Simulation summary

DFT (r2SCAN) run on Al substituting for Si at the (211) twin boundary in C11b MoSi2, one solute atom per 0.85 nm² (remark: not checked against measurements) finished: Rice-Wang change in cleavage work per impurity atom (negative when embrittling), impurity left in place on cleavage = 0.70 eV, work of separation with solute minus that without, per area (solute not moved to another surface site after cleavage) = 0.13 J/m^2, free surface segregation energy E_seg (bulk MoSi₂ substitutional reference, solute not moved from its as-cleaved site, exothermic negative) = 0.03 eV
DFT (r2SCAN) run on Pd at the Σ3 (111)[1-10] symmetric tilt grain boundary in bcc Mo, one solute atom per 0.69 nm² (remark: only its sign was checked against measurements) finished: Rice-Wang change in work of separation per solute atom, solute at its most stable site on either fracture surface (negative if embrittling) = -0.36 eV, solute-induced change in work of separation, with the solute at its most stable site on either fracture surface = -0.08 J/m^2
DFT (PBEsol) run on Mo at the Rh(111)/TiN(111) coincidence interface with Ti-terminated TiN, 1 solute per 1.00 nm², 16:13 surface unit cell match, twist angle 13.9°, TiN strain -0.4% and -0.4% (remark: the same calculation in r2SCAN missed its lab check; an idealized interface, with no sites tried inside the TiN; the conductor would break within itself first) finished: solute-induced change in the work of separation per solute atom in the Rice-Wang model, solute on the Rh side after fracture (negative = embrittling) = -0.45 eV
DFT (PBEsol) run on S_Ru at the Σ5 (310)[001] STGB of CsCl-type RuAl, 1 solute atom per 0.84 nm² (remark: not checked against measurements) finished: Rice-Wang change in work of separation per solute atom, solute at its most stable site on either fracture surface (negative if embrittling) = -1.87 eV